Calculated properties

We ran GW (G0W0@PBE) on Ga₅AlN₆ [P3m1, No. 156] (biaxially strained by -1.2% in the (0001) plane) and found that its computed smallest direct gap is 3.481 eV.
We ran DFT (PBEsol) on SnSiO₄ [Cmmm, No. 65] (under +4.5% shear between [001] and [010]) (remark: without LO-TO splitting) and found that its top optical phonon is 827 cm-1.
We ran DFT (PBEsol) on selenium dioxide [P4₁2₁2, No. 92] and found that its density is 4.383 g/cm³, its mean distance to the nearest neighbour is 1.701 Å, its lattice constant a is 4.909 Å, its lattice constant c is 6.976 Å and its mean distance from the Se site to its 4 nearest neighbours is 1.913 Å. Experimentally, SeO2 (downeyite, P42/mbc) has a density of 4.161 g/cm³ (X-ray).
We ran DFT (PBEsol) on CsCl-type cobalt aluminide and found that its density of states within about 0.2 eV of the Fermi level is 0.424 states/eV per atom and its mean Fermi velocity is 3.221 10⁵ m/s.